DFT-PBE gives a neutral Sc vacancy (site 2 of 3) in YSc2N3 (space group P-3m1) (36-atom cell, from the pure elements) a ΔE_f of 9.4 eV.
PET-MAD-S 1.6 (machine-learned potential) gives the neutral H interstitial (H(i)) in Hg3Li (space group P6_3/mmc, #194) ((0001) biaxial strain ε = +1.2%, 24-atom cell, Hg-rich limit) a ΔE_f of 1.4 eV.
PET-OMat-S (machine-learned potential) predicts that neutral S on the Sb site (S(Sb)) in CoSbS (space group P2_13, #198) (24-atom cell, chemical potentials of the pure elements) has a ΔE_f of 0.4 eV.
PET-MAD-S 1.6+D3(BJ) (machine-learned potential) gives a neutral Te vacancy defect (Vac(Te)) (site 3 of 3) in Mo4S4SeTe3 (space group Pm, #6) (24-atom cell, chemical potentials of the pure elements) a ΔE_f of 2.0 eV.
SevenNet-0 (machine-learned potential) predicts that a neutral Si-on-Ge antisite in GeSi9 (space group R3m) (40-atom cell, Si-rich) has a ΔE_f of 0.0 eV.
DFT-PBE predicts that a neutral Ba vacancy in BaCd2P2 (space group P-3m1) (30-atom cell, from the pure elements) (remark: doubtful) has a ΔE_f of 4.5 eV.
DFT (LDA) gives a neutral Li vacancy defect (Vac(Li)) in SnInLiO4 (space group Pmc2_1, #26) (28-atom cell, chemical potentials of the pure elements) (remark: doubtful: it includes the strain energy of another functional's geometry) a ΔE_f of 5.3 eV.
DFT-PBEsol predicts that a neutral N vacancy defect (Vac(N)) in willemite-II Si3N4 (28-atom host supercell, Si-rich regime) has a ΔE_f of 3.4 eV.
MACE-MPA-0 (machine-learned potential) gives a neutral O self-interstitial (O(i)) in Zr3HfO8 (space group I-42m, #121) (24-atom cell, chemical potentials of the pure elements) a ΔE_f of 2.0 eV.
DFT-PBEsol gives a neutral N vacancy defect (Vac(N)) (site 1 of 2) in Ti5CN4 (space group C2/m, #12) (30-atom cell, chemical potentials of the pure elements) a ΔE_f of 2.8 eV.
SCAN predicts that a neutral O vacancy defect (Vac(O)) (site 1 of 4) in Ge3SiO8 (space group C2, #5) (24-atom cell, chemical potentials of the pure elements) (remark: doubtful: it includes the strain energy of another functional's geometry) has a ΔE_f of 3.3 eV.
SevenNet-l3i5 (machine-learned potential) predicts that a neutral O vacancy defect (Vac(O)) (site 3 of 6) in ZrHf3O8 (space group Pmm2, #25) (24-atom cell, chemical potentials of the pure elements) has a ΔE_f of 6.2 eV.
DFT-PBEsol predicts that a neutral Cl vacancy in H12CrN4Cl2I (space group C2/m) (40-atom cell, from the pure elements) has a ΔE_f of 2.9 eV.
DFT-PBEsol predicts that a neutral Al vacancy defect (Vac(Al)) (site 6 of 6) in Al12WNbTa2 (space group Pmmm, #47) (32-atom cell, chemical potentials of the pure elements) has a ΔE_f of 2.1 eV.
SevenNet-0 (machine-learned potential) gives a neutral Zr vacancy defect (Vac(Zr)) in ZrHfSr2O6 (space group Pmna, #53) (40-atom cell, chemical potentials of the pure elements) a ΔE_f of 15.7 eV.
PBE+D3(BJ) predicts that a neutral Se vacancy in Cu2GaAlSe4 (space group I-4) (32-atom cell, from the pure elements) (remark: doubtful: it includes the strain energy of another functional's geometry) has a ΔE_f of 2.9 eV.